First-principles data

clean Ir(111), reacted AlHMe2 (split into CH3Al (on Ir), H (on Ir) and CH3 (on Ir)), θ = 0.98 nm⁻² by r2SCAN on r2SCAN+rVV10 geometries (remark: other products may be lower) => post-adsorption work function φ 5.01 eV